Simulation summary

Calculations on alpha-PbO2-type TiO2 (100) (4.5 Å film) with LDA yield a conduction band minimum below the vacuum level of 5.1 eV. In the lab, TiO2 (rutile, P42/mnm) shows an electron affinity of 4 eV (single crystal, vacuum-reduced n-type, derived using Au work function 4.9 eV, Au Schottky barrier height).
Calculations on SnO2 (0001) (P3_221, No. 154) (10.4 Å film) with GGA-PBEsol yield a conduction band minimum below the vacuum level of 5.6 eV. In experiments on SnO2 (P42/mnm), the electron affinity is 4.8 eV.
With PBE+D3(BJ), we obtain for PtSTe (P6_3mc, No. 186) a density of states N(E) averaged over approximately EF ± 0.2 eV of 0.519 states/eV per atom.
Calculations on the (11-20) surface of 1T-RhTe2 (P-3m1) (9.8 Å film) with PET-OMat-S (machine-learned potential) yield a γ_surf of 0.7 J m⁻².
Calculations on a substitutional Al impurity at the Ge site (site 5 of 5) in ordered Si0.5Ge2.5N4 (Pm, No. 6) (1 in 10) with HSEsol yield a calculated HOMO-LUMO gap of 0.000 eV.
Calculations on La5YO9 (P3m1) with GGA-PBEsol yield an a of 3.870 Å and a lattice constant c of 18.00 Å.
With HSE06@PBE, we obtain for a sheet of GaTeCl (Pnnm) (2 layers) a valence band maximum below the vacuum level of 7.0 eV.
With PET-OMAD-S (machine-learned potential), we obtain for ordered CdS0.5Te0.375Se0.125 (P3m1, No. 156) an elastic stiffness coefficient c44 of 9.65 GPa, an ω_max(Γ) of the simulation cell of 266.7 1/cm, an excess enthalpy over a mechanical mixture of P3m1 Cd2SSe and P3m1 Cd2STe of 1.644 meV/atom, a νH of 0.382, a polycrystalline P-wave velocity of 3.493 km/s and a polycrystalline shear wave velocity of 1.529 km/s.